Computed values

crystal, system, functional, remark, result
H-terminated Si(100)-(2×1) (one H per dimer atom), "etch step (*Si)2(*SiH)SiH + HCl(g) → (*Si)2SiHCl + *SiH2 (HCl breaking the Si-Si dimer bond; biaxially strained by +2%), periodic slab with a lateral area of 1.23 nm²", transition-state theory on HSE06-D3(BJ)//r²SCAN+rVV10 with a ωB97M-V cluster correction, r2SCAN+rVV10 missed its lab check on barriers, decadic logarithm of the barrier-crossing frequency per vacant site in s⁻¹ from the gas at 1 Torr and 25 °C -19.9; decadic logarithm of the barrier-crossing frequency per vacant site in s⁻¹ from the gas at 1 Torr and 250 °C -10.0; decadic logarithm of the barrier-crossing frequency per vacant site in s⁻¹ from the gas at 1 Torr and 600 °C -4.6; log base 10 of the per-second reaction rate constant of the adsorbed species at 25 °C -13.8
amorphous SiO₂ with a surface OH density of 4.1 nm⁻², "etch step (*O)2SiF2 + HCOOH(g) → (*O)SiF2(OCHO) + *OH (HCOOH breaking the Si-O back bond; once the site has reacted with 1 HF), cleavage of the 1.61 Å bond of the Si initially coordinated by F at 1.57 and 1.58 Å and O at 1.60 and 1.61 Å, cell area 1.45 nm²", transition-state theory on HSE06-D3(BJ)//r²SCAN+rVV10 with a CCSD(T) cluster correction, "r2SCAN+rVV10 missed its lab check on barriers; one patch of a glass that a learned potential made; one site of one small amorphous model; the surface is metastable, as it has a lower form", decadic logarithm of the barrier-crossing frequency per vacant site in s⁻¹ from the gas at 1 Torr and 25 °C -4.8; decadic logarithm of the barrier-crossing frequency per vacant site in s⁻¹ from the gas at 1 Torr and 250 °C -2.4; decadic logarithm of the barrier-crossing frequency per vacant site in s⁻¹ from the gas at 1 Torr and 600 °C -0.9; log base 10 of the per-second reaction rate constant of the adsorbed species at 25 °C -3.7; log base 10 of the per-second reaction rate constant of the adsorbed species at 250 °C 3.1; log base 10 of the per-second reaction rate constant of the adsorbed species at 600 °C 6.7
H-terminated Si₀.₅Ge₀.₅(001)-(2×1) at the in-plane lattice parameter of Si (−2.0% strain), "reaction Si3H8(g) + H* → SiH3* + Si2H6(g) (exchange with a surface group; the molecule's Si atom gives one of its own H atoms to the leaving group, and takes the surface's) at a surface Si atom, 2.36 nm² slab cell", transition-state theory on RPBE//r²SCAN+rVV10, not checked against measurements; a higher saddle may lie on the way; one random arrangement of the alloy, "log10 of the number of barrier crossings per second per free site from the gas at 1 Torr, 400 °C -13.2; log10 of the number of barrier crossings per second per free site from the gas at 1 Torr, 600 °C -9.8; log10 of the number of barrier crossings per second per free site from the gas at 1 Torr, 800 °C -7.7; log10 of the number of barrier crossings per second per free site from the gas at 1 Torr, 1000 °C -6.1"